First-principles data

Mg2Mo3O8 (P63mc), Re on Mo's site / r²SCAN with HSE06 band edges (remark: further charges may be stable) / zero-phonon transition energy for hole capture by the q = 0 defect: 1.59 eV / relaxation energy for hole capture in charge state 0: 0.49 eV / average phonon energy for hole capture in charge state 0: 72 meV / lower-bound estimate of the Huang–Rhys parameter S for hole trapping in charge state 0: 6.8 / classical energy barrier for hole capture by multiphonon emission at charge 0: 0.62 eV / free-to-bound emission peak (radiative hole capture, initial q = 0): 1.10 eV
hexagonal lanthana (P-3m1, trigonal), germanium hopping between interstitial positions, q = 0 / r2SCAN (remark: The lowest form's or the saddle's largest moves, in the smaller cell and then in HSE06, add up to over 0.8 Å, so HSE06's value is less sure) / migration barrier in the (0 0 1) plane: 0.94 eV / upper bound on the 3D migration barrier: 1.48 eV
InPS4 (I-4), As on S's site, in the growth that favours it most / r²SCAN with HSE06 band edges / defect formation energy of the +1 charge state for EF at the valence band edge: 0.96 eV / defect formation energy of the 0 charge state for EF at the valence band edge: 1.84 eV / defect formation energy of the -1 charge state for EF at the valence band edge: 3.75 eV
triclinic magnesium hexafluoroantimonate (MgSb2F12) (P-1, triclinic), fluorine vacancy diffusion, ion charge: -1, path: the easiest / r²SCAN+rVV10 on a learned potential's paths / activation barrier for hopping: 0.57 eV